formula  system  functional  remark  isotropic ¹¹⁵In hyperfine coupling [MHz]  principal ¹¹⁵In hyperfine value (smallest in size) [MHz]  principal ¹¹⁵In hyperfine value (middle in size) [MHz]  principal ¹¹⁵In hyperfine value (largest in size) [MHz]
amorphous In-Ga mixed oxide with a molar In-to-Ga ratio of 2:1  In atom (neighbours O at 2.09, 2.10, 2.11, 2.17 and 2.21 Å; nearest metal Ga at 3.07 Å; 2.34 Å from the defect) at an O vacancy (charge +1; the missing O was bonded to 4 In; nearest metals In at 1.9 Å, In at 2.1 Å, In at 2.3 Å, In at 2.5 Å and Ga at 3.4 Å)  r²SCAN  not checked against measurements; a learned potential made the glass; it may ionize in a larger cell; this method's Ga and In couplings were 30 to 70% too small in two measured radicals; the isotropic part lacks core polarization; this form is never the stable one in HSE06  286  276  278  304